Simulation summary

Formula & Space group & Case & Functional & Remark & Solute–vacancy binding enthalpy at 0 K (positive when the pair is bound) [eV] \\
\hline
HfN & Fm-3m & Pd migration by the vacancy mechanism, on N's site, paired with a vacancy of N & r²SCAN & not checked against measurements & 0.05 \\
Ru$_2$Al$_3$ & #139 & Ag diffusion via vacancies, substitutional on the Ru site, paired with V_Ru & optB86b-vdW on r2SCAN geometries & not checked against measurements & 0.25 \\
dinickel silicide & #62 & Re diffusion via vacancies, Ni sublattice, paired with V_Ni, lattice parameters b < a < c & PBEsol on r2SCAN geometries & not checked against measurements & 0.14 \\
TiSi & Pnma & Zn migration by the vacancy mechanism, on Si's site, paired with a vacancy of Si, axes b < c < a & PBEsol on r2SCAN geometries & not checked against measurements & -0.04 \\
tantalum diboride & #191 & Bi diffusion via vacancies, substitutional on the Ta site, paired with V_Ta & PBEsol on r2SCAN geometries & not checked against measurements & 0.34 \\
molybdenum disilicide & #139 & Sc diffusion via vacancies, substitutional on the Mo site, paired with V_Mo & PBEsol on r2SCAN geometries & not checked against measurements; may not be converged with the cell's size & 0.16 \\
ScAl & #221 & Cd diffusion via vacancies, substitutional on the Al site, paired with V_Al & RPBE on r2SCAN geometries & not checked against measurements & 0.02 \\
zirconium carbide & #225 & Fe diffusion via vacancies, substitutional on the Zr site, paired with V_Zr & optB86b-vdW on r2SCAN geometries & not checked against measurements & 1.84 \\